{"formula": "amorphous Ge0.07As0.07Sb0.23Te0.63", "xc": "r2SCAN+rVV10", "remark": "a learned potential made the glass", "mass density [g/cc]": 5.752, "Young's modulus E [GPa]": 21.7, "CN_avg": 2.63, "average bond distance [Å]": 2.818, "E_form [eV/atom]": 0.0336}
{"formula": "amorphous SiBOxNy (Si:B = 51:49, O:N = 74:26)", "xc": "r2SCAN+rVV10", "remark": "a learned potential made the glass", "mass density [g/cc]": 2.129, "Young's modulus E [GPa]": 63.8, "average cation coordination number": 3.46, "average bond distance [Å]": 1.549, "E_form [eV/atom]": -2.22}
{"formula": "amorphous Ge0.3Ga0.25Sn0.25W0.2O2.075", "xc": "r2SCAN+rVV10", "remark": "a learned potential made the glass", "mass density [g/cc]": 5.210, "Young's modulus E [GPa]": 68.3, "average cation coordination number": 4.89, "average bond distance [Å]": 1.898, "E_form [eV/atom]": -1.87}
{"formula": "amorphous Fe58B24Co18", "xc": "r²SCAN", "remark": "a learned potential made the glass", "mass density [g/cc]": 7.477, "CN_avg": 12.1, "average bond distance [Å]": 2.438, "E_form [eV/atom]": -0.00940}
{"formula": "amorphous In0.11Ag0.07Te0.3Se0.52", "xc": "r2SCAN+rVV10", "remark": "a learned potential made the glass", "mass density [g/cc]": 5.545, "Young's modulus E [GPa]": 24.1, "CN_avg": 2.90, "average bond distance [Å]": 2.666, "E_form [eV/atom]": -0.0892}
{"formula": "amorphous Zn0.8In0.11Si0.09O1.145", "xc": "r2SCAN+rVV10", "remark": "a learned potential made the glass", "mass density [g/cc]": 5.453, "Young's modulus E [GPa]": 92.8, "average cation coordination number": 4.34, "average bond distance [Å]": 1.982, "E_form [eV/atom]": -1.75}
{"formula": "amorphous Si0.05Te0.49Se0.46", "xc": "r2SCAN+rVV10", "remark": "a learned potential made the glass", "mass density [g/cc]": 4.967, "Young's modulus E [GPa]": 14.7, "CN_avg": 2.22, "average bond distance [Å]": 2.578, "E_form [eV/atom]": 0.0285}
{"formula": "amorphous Ca70Zr20La5N5", "xc": "r²SCAN", "remark": "a learned potential made the glass", "mass density [g/cc]": 2.427, "CN_avg": 12.0, "average bond distance [Å]": 3.710, "E_form [eV/atom]": 0.0101}
{"formula": "amorphous Zn0.61In0.3Sn0.09O1.24", "xc": "r2SCAN+rVV10", "remark": "a learned potential made the glass", "mass density [g/cc]": 6.244, "Young's modulus E [GPa]": 100, "average cation coordination number": 4.83, "average bond distance [Å]": 2.062, "E_form [eV/atom]": -1.64}
{"formula": "amorphous SiAlOxNy (Si:Al = 91:9, O:N = 65:35)", "xc": "r2SCAN+rVV10", "remark": "a learned potential made the glass", "mass density [g/cc]": 2.690, "Young's modulus E [GPa]": 141, "average cation coordination number": 4.00, "average bond distance [Å]": 1.687, "E_form [eV/atom]": -2.22}
{"formula": "amorphous SiBOxNy (Si:B = 84:16, O:N = 24:76)", "xc": "r2SCAN+rVV10", "remark": "a learned potential made the glass", "mass density [g/cc]": 2.757, "Young's modulus E [GPa]": 185, "average cation coordination number": 3.81, "average bond distance [Å]": 1.685, "E_form [eV/atom]": -1.40}
{"formula": "amorphous Ge0.115As0.24Sb0.13Te0.258Se0.258", "xc": "a learned potential", "mass density [g/cc]": 4.984, "number density [atoms/nm³]": 31.47, "⟨CN⟩": 2.705}
{"formula": "amorphous W0.57Nb0.12B0.31", "xc": "r²SCAN", "remark": "a learned potential made the glass", "mass density [g/cc]": 14.81, "CN_avg": 11.7, "average bond distance [Å]": 2.676, "E_form [eV/atom]": 0.00862}
{"formula": "amorphous W0.67B0.33", "xc": "r²SCAN", "remark": "a learned potential made the glass", "mass density [g/cc]": 16.35, "CN_avg": 11.7, "average bond distance [Å]": 2.633, "E_form [eV/atom]": 0.0680}
{"formula": "amorphous As0.05Te0.13Se0.82", "xc": "r2SCAN+rVV10", "remark": "a learned potential made the glass", "mass density [g/cc]": 4.477, "Young's modulus E [GPa]": 13.1, "CN_avg": 2.10, "average bond distance [Å]": 2.435, "E_form [eV/atom]": 0.0830}
{"formula": "amorphous Ta50Bi27Pb23 oxide", "xc": "r2SCAN+rVV10", "remark": "a learned potential made the glass", "mass density [g/cc]": 8.175, "Young's modulus E [GPa]": 60.5, "average cation coordination number": 5.59, "average bond distance [Å]": 2.189, "E_form [eV/atom]": -2.38}
{"formula": "amorphous Ta0.5Ti0.3Nb0.2O2.35", "xc": "r2SCAN+rVV10", "remark": "a learned potential made the glass", "mass density [g/cc]": 5.821, "Young's modulus E [GPa]": 84.4, "average cation coordination number": 5.53, "average bond distance [Å]": 1.944, "E_form [eV/atom]": -3.05}
{"formula": "amorphous Ge0.18Te0.5S0.32", "xc": "r2SCAN+rVV10", "remark": "a learned potential made the glass", "mass density [g/cc]": 4.486, "Young's modulus E [GPa]": 19.6, "CN_avg": 2.45, "average bond distance [Å]": 2.499, "E_form [eV/atom]": -0.0772}
{"formula": "amorphous Hf0.82Lu0.18O1.91", "xc": "r2SCAN+rVV10", "remark": "a learned potential made the glass", "mass density [g/cc]": 9.563, "Young's modulus E [GPa]": 152, "average cation coordination number": 6.49, "average bond distance [Å]": 2.136, "E_form [eV/atom]": -3.75}
{"formula": "amorphous HfAlOxNy (Hf:Al = 90:10, O:N = 50:50)", "xc": "r2SCAN+rVV10", "remark": "a learned potential made the glass", "mass density [g/cc]": 9.507, "Young's modulus E [GPa]": 166, "average cation coordination number": 5.67, "average bond distance [Å]": 2.109, "E_form [eV/atom]": -2.64}
{"formula": "amorphous Sb0.4Te0.1Se0.45S0.05", "xc": "r2SCAN+rVV10", "remark": "a learned potential made the glass", "mass density [g/cc]": 5.227, "Young's modulus E [GPa]": 19.8, "CN_avg": 2.61, "average bond distance [Å]": 2.677, "E_form [eV/atom]": -0.166}
{"formula": "amorphous SiAlCaOxNy (Si:Al:Ca = 69:17:14, O:N = 75:25)", "xc": "r2SCAN+rVV10", "remark": "a learned potential made the glass", "mass density [g/cc]": 2.695, "Young's modulus E [GPa]": 113, "average cation coordination number": 4.37, "average bond distance [Å]": 1.845, "E_form [eV/atom]": -2.54}
{"formula": "amorphous Bi61Pb39 oxide", "xc": "r2SCAN+rVV10", "remark": "a learned potential made the glass", "mass density [g/cc]": 8.443, "Young's modulus E [GPa]": 33.2, "average cation coordination number": 4.43, "average bond distance [Å]": 2.269, "E_form [eV/atom]": -1.24}
{"formula": "amorphous LaScOxNy (La:Sc = 50:50, O:N = 95:5)", "xc": "r2SCAN+rVV10", "remark": "a learned potential made the glass", "mass density [g/cc]": 5.251, "Young's modulus E [GPa]": 99.3, "average cation coordination number": 6.04, "average bond distance [Å]": 2.302, "E_form [eV/atom]": -3.62}